orthorhombic MoFeB₂ in Pmc2₁, lattice fixed to that of CrFeB₂
functional: GGA-PBEsol
average DOS within approximately ±0.2 eV of the Fermi level: 0.609 states/eV per atom
spin polarization ratio near the Fermi energy: -38.25 %
maximum site-projected spin moment: 1.068 μ_B

monoclinic ordered Sn₀.₅Si₀.₅O₂ in C2, +0.5% uniaxial deformation along [010]
functional: GGA-PBE
calculated energy band gap: 2.4 eV

rhombohedral ordered In₀.₆Ga₀.₄Sb in R3m, -1.5% biaxial strain parallel to (0001)
functional: GGA-PBEsol
cell parameter a: 4.429 angstrom
unit-cell edge length c: 55.68 angstrom
density: 5.754 g/cc
average nearest-neighbour interatomic distance: 2.703 angstrom
shortest In–neighbor distance in the first coordination shell: 2.766 angstrom
d_max from In to its first coordination shell: 2.817 angstrom

tetragonal Sc₂S₂Se in I4̄m2, under an applied pressure of 1.5 GPa
functional: LDA
calculated energy band gap: 0.2 eV

GaAlSb2 in P3m1
functional: r²SCAN
electron effective mass: 0.08 m_e

trigonal ordered In₀.₅Ga₀.₅Se in P3̄m1, (0001)-plane biaxial strain: +2.4%, cell clamped out of plane
functional: PET-OMAD-S+D3(BJ) (machine-learned potential)
lowest optical phonon frequency at Γ (imaginary shown as negative): 19.37 cm-1

Pt2LaZn in P4/mmm
functional: r²SCAN
average DOS within approximately ±0.2 eV of the Fermi level: 0.369 states/eV per atom
mean Fermi speed: 6.762 10⁵ m/s

rhombohedral LiAlTe₂ in R3̄m
functional: GGA-PBEsol
remark: doubtful: it includes the strain energy of another functional's geometry
heat of formation: -0.6 eV/atom

tetragonal MoCrNi₂ in P4/mmm
functional: GGA-PBE
remark: doubtful
average DOS within approximately ±0.2 eV of the Fermi level: 1.188 states/eV per atom
mean Fermi speed: 2.899 10⁵ m/s

Hf3ZrO8 in P-42m, -0.5% uniaxial strain along [001]
functional: GGA-PBE
cell parameter a: 5.090 angstrom
unit-cell edge length c: 5.216 angstrom
density: 9.275 g/cc
average nearest-neighbour interatomic distance: 2.065 angstrom
shortest O–neighbor distance in the first coordination shell: 2.058 angstrom
d_max from O to its first coordination shell: 2.087 angstrom

orthorhombic TlVO₃ in Pbcm
functional: GGA-PBEsol
heat of formation: -1.9 eV/atom

monoclinic PtPdTe₂S₂ in P2/m
functional: PET-OMat-S (machine-learned potential)
average volume per atom: 23 Å³ per atom